DFT results

Within r2SCAN, the (311) surface of cubic Mg6TiO8 [#225] (remark: on (311), C next to Mg, H to Mg and O) is found to have a barrier to splitting gaseous CH4 in r2SCAN of 0.07 eV, a barrier to splitting adsorbed CH4 in r2SCAN of 0.42 eV and a transition-state energy for splitting CH4 in r2SCAN of 0.07 eV. The (10-10) surface of hexagonal Sc5Hf3 [#187] was studied in r2SCAN (remark: on the ScHf side of (10−10), next to Hf and Sc), where its barrier to splitting gaseous CH4 in r2SCAN equals 0.24 eV, its barrier to splitting adsorbed CH4 in r2SCAN equals 0.44 eV, its transition-state energy for splitting CH4 in r2SCAN equals 0.24 eV and its energy of CH4's fragments side by side in r2SCAN equals -1.44 eV. The (111) surface of La3Tl [Pm-3m] was studied in r2SCAN (remark: on (111), next to La), where its barrier to splitting gaseous CH4 in r2SCAN equals 0.67 eV, its transition-state energy for splitting CH4 in r2SCAN equals 0.67 eV and its energy of CH4's fragments side by side in r2SCAN equals -0.43 eV. Within r2SCAN, the (112) surface of orthorhombic ordered Zr0.25Ti0.75Si [#59] (remark: on (112), C next to Zr, H to Si and Zr) is found to have a barrier to splitting gaseous CH4 in r2SCAN of 0.94 eV, a barrier to splitting adsorbed CH4 in r2SCAN of 1.19 eV, a transition-state energy for splitting CH4 in r2SCAN of 0.94 eV and an energy of CH4's fragments side by side in r2SCAN of 0.39 eV. The (101) surface of Ca2NH [Pnma] was studied in r2SCAN (remark: on (101), C next to Ca, H to Ca and N), where its barrier to splitting gaseous CH4 in r2SCAN equals 0.32 eV, its barrier to splitting adsorbed CH4 in r2SCAN equals 0.48 eV and its transition-state energy for splitting CH4 in r2SCAN equals 0.32 eV. The (001) surface of tetragonal Na17CaMg18IrBi17 [#99] was studied in r2SCAN (remark: on the Na side of (001), next to Ir), where its barrier to splitting gaseous CH4 in r2SCAN equals 0.47 eV, its barrier to splitting adsorbed CH4 in r2SCAN equals 0.56 eV, its transition-state energy for splitting CH4 in r2SCAN equals 0.47 eV and its energy of CH4's fragments side by side in r2SCAN equals -0.60 eV. The (111) surface of YNbN2 [Pnma] was studied in r2SCAN (remark: on (111), C next to Nb and Y, H to N, Nb and Y), where its barrier to splitting gaseous CH4 in r2SCAN equals 0.83 eV, its barrier to splitting adsorbed CH4 in r2SCAN equals 1.03 eV and its transition-state energy for splitting CH4 in r2SCAN equals 0.83 eV. The (010) surface of orthorhombic Zn2TaN3 [#36] was studied in r2SCAN (remark: on (010), with the saddle 0.19 eV below the gas), where its barrier to splitting gaseous CH4 in r2SCAN equals 0.00 eV. Within r2SCAN, the (010) surface of monoclinic ScZr2Ir3SnTe2 [#8] (remark: on (010), C next to Ir and Sc, H to Ir) is found to have a barrier to splitting gaseous CH4 in r2SCAN of 0.30 eV, a barrier to splitting adsorbed CH4 in r2SCAN of 0.58 eV, a transition-state energy for splitting CH4 in r2SCAN of 0.30 eV and an energy of CH4's fragments side by side in r2SCAN of -0.60 eV. Within r2SCAN, the (001) surface of tetragonal YTiGe [#129] (remark: on (001), C next to Y, H to Ge and Y) is found to have a barrier to splitting gaseous CH4 in r2SCAN of 1.2 eV, a barrier to splitting adsorbed CH4 in r2SCAN of 1.33 eV and a transition-state energy for splitting CH4 in r2SCAN of 1.20 eV. The (10-10) surface of hexagonal Ti5BSb3 [#193] was studied in r2SCAN (remark: on (10−10), next to Ti), where its barrier to splitting gaseous CH4 in r2SCAN equals 0.34 eV, its energy of CH4's fragments side by side in r2SCAN equals -0.26 eV and its transition-state energy for splitting CH4 in r2SCAN equals 0.34 eV. Within r2SCAN, the (0001) surface of rhombohedral Mg13RuRh6Cu21In [#146] (remark: on the Mg6In side of (0001), next to Ru) is found to have a barrier to splitting gaseous CH4 in r2SCAN of 0.33 eV, a barrier to splitting adsorbed CH4 in r2SCAN of 0.49 eV and a transition-state energy for splitting CH4 in r2SCAN of 0.33 eV.